First-principles data

r2SCAN+U gives BaSm2NiO5 (space group Immm) a bulk over shear modulus of 2.01, a longitudinal sound speed of 5.57 km/s, a transverse sound speed of 3.05 km/s, a mean sound speed of 3.40 km/s, a Debye temperature of 416 K and a minimum lattice thermal conductivity of 1.1 W/(m K).
r²SCAN predicts that Pt$_{6}$ZnIn (space group P4/mmm, tetragonal) (remark: metallic, and in good metals electrons carry most of the heat) has a bulk over shear modulus of 3.23, a longitudinal sound speed of 4.21 km/s, a transverse sound speed of 1.97 km/s, a mean sound speed of 2.22 km/s, a Debye temperature of 265 K and a minimum lattice thermal conductivity of 0.73 W/(m K).
r²SCAN gives Zr$_{6}$RuAs$_{2}$ (space group P-62m, hexagonal) (remark: metallic, and in good metals electrons carry most of the heat) a bulk over shear modulus of 1.98, a longitudinal sound speed of 5.43 km/s, a transverse sound speed of 2.98 km/s, a mean sound speed of 3.32 km/s, a Debye temperature of 365 K and a minimum lattice thermal conductivity of 0.86 W/(m K).
r²SCAN gives ScZr3Ni2 (space group Pmc21) (remark: metallic, and in good metals electrons carry most of the heat) a bulk over shear modulus of 2.81, a longitudinal sound speed of 4.88 km/s, a transverse sound speed of 2.40 km/s, a mean sound speed of 2.69 km/s, a Debye temperature of 300 K and a minimum lattice thermal conductivity of 0.75 W/(m K).